Li2RhGa(110) surface [F-43m] (8.4 Å thick film) was studied in DFT-PBEsol, where its work function φ equals 3.66 eV. ordered Ta0.5Nb0.5As0.5P0.5 [Imm2] was studied in PET-OMat-S (machine-learned potential) (remark: without LO-TO splitting), where its ω_max(Γ) equals 367 1/cm. A tantalum-on-hafnium substitution in ordered Hf0.5Zr0.5S1.5Te0.5 [P3m1] (substitution level 1/4) was studied in PET-OMAD-S (machine-learned potential) (remark: doubtful: it includes the strain energy of another functional's geometry), where its substitution energy equals 2.06 eV. A (110) surface slab of Li2GaPTe (thickness t ≈ 10 Å (ordered-cell indices), Cu substitution at the outermost Li sites) was studied in revPBE, where its work function φ equals 4.75 eV. Within HSE06@PBE, a nanosheet of Si3H is found to have a calculated width of the largest electronic gap close to E_F of 1.470 eV and a calculated energy of the lowest unoccupied state relative to the highest occupied state of 1.470 eV. Within DFT-HSE06, a neutral O vacancy (5-fold site) in CsH2PO4 [P21/m] (32-atom cell) (remark: doubtful: the cell's symmetry or starting geometry may have kept it from a lower structure) is found to have a calculated width of the largest electronic gap close to E_F of 6.491 eV and a calculated energy of the lowest unoccupied state relative to the highest occupied state of 6.491 eV. Within DFT-HSE06, the (100) surface of SnSi2Ge3 [Pmn21] (6.1 Å film, hydrogen-capped) is found to have a calculated bandgap energy of 2.15 eV. fluorite-type NiSi2(111) surface (15.6 Å thick film) was studied in PET-MAD-S 1.6 (machine-learned potential), where its surface formation energy equals 1.27 J m-2. Within SevenNet-l3i5+D3(BJ) (machine-learned potential), HfSn2SSe5 [Cm] (remark: without LO-TO splitting) is found to have an ω_max(Γ) of 287 1/cm. ordered In0.5Ga0.5P(100) surface [Pmn2_1] (6.0 Å thick film) was studied in PBE+D3(BJ), where its valence band maximum below the vacuum level equals 5.33 eV. A neutral cadmium vacancy (site 3 of 3) in ordered Cd0.5Zn0.5O [P3m1] (36-atom cell, chemical potentials of the pure elements) was studied in DFT-PBEsol, where its defect formation enthalpy ΔH_f equals 4.90 eV. AgInBi(010) surface [Imm2] (10.6 Å thick film) was studied in DFT-r2SCAN, where its work function φ equals 4.20 eV. Within PBE+D3(BJ), a phosphorus-on-selenium substitution (site 2 of 4) in 4Hc-TaSe2 (substitution level 1/24) is found to have a substitution energy of 1.20 eV. Within DFT-HSE06, In2AsP [P3m1] is found to have a calculated width of the largest electronic gap close to E_F of 0.967 eV and a calculated energy of the lowest unoccupied state relative to the highest occupied state of 0.967 eV. Within DFT-PBEsol, γ′-NbCo3 is found to have a near-Fermi-level density of states (DOS, window half-width ≈ 0.2 eV) of 0.988 states/eV per atom and an avg. Fermi velocity v_F of 2.609 10⁵ m/s. Within r²SCAN+rVV10, Heusler LiPd2Ge [Fm-3m] is found to have a near-Fermi-level density of states (DOS, window half-width ≈ 0.2 eV) of 0.424 states/eV per atom and an avg. Fermi velocity v_F of 7.609 10⁵ m/s.